DFT results

[Boltzmann equation in r2SCAN] triclinic Ba₄ZrN₄ (P-1): coherence fraction κC/(κP + κC) at 300 K from r2SCAN BTE calculations = 38.26 %, ratio of maximum to minimum directional lattice thermal conductivity at 300 K from the Boltzmann transport equation with the r2SCAN functional = 1.33, r2SCAN BTE phonon thermal conductivity κph in the direction of poorest heat conduction at 300 K = 0.94 W/(m·K), ⟨Γ/ω⟩ (phonon BTE, r2SCAN, 300 K) = 6.83 %, BTE-calculated mean phonon thermal conductivity κph at 300 K using the r²SCAN functional = 1.05 W/(m·K), direction-averaged κL (r2SCAN, 300 K, 20 nm grains) = 0.824 W/(m·K)
[isotropic Eliashberg theory in r2SCAN] D022-TiGa₃ (I4/mmm): r2SCAN-based isotropic Migdal–Eliashberg critical temperature corrected for spin-orbit interaction where applicable = 0.0 K